DFT results

| Formula | Symmetry | System | Method | Lowest optical phonon at the zone centre (negative if imaginary) [cm⁻¹] |
|---|---|---|---|---|
| Ti3InN | Pm-3m | +1.5% uniaxial strain along [110] | vdW-DF-cx | 153.2 |
| tetragonal Ni₂YP₂C | I4/mmm, no. 139 | - | PET-OMat-S (machine-learned potential) | -78.57 |
| trigonal SiGe | P3m1, no. 156 | ε_[0001] = +1.5%, uniaxial | GFN1-xTB (tight binding) | 38.86 |
| HfCr2 | Fd-3m | - | revPBE | 159.8 |
| tetragonal B₃P₂As | I4̄m2, no. 119 | uniaxial [100] strain of +1%, laterally clamped | r²SCAN | 220.2 |
| B2NP | P-6m2 | - | PBE+D3(BJ) | -227.8 |
| tetragonal SnZrSr₂O₆ | P4mm, no. 99 | - | SevenNet-0 (machine-learned potential) | 28.23 |
| trigonal Zn₂CdMg₃O₆ | P3m1, no. 156 | - | SevenNet-l3i5 (machine-learned potential) | 45.72 |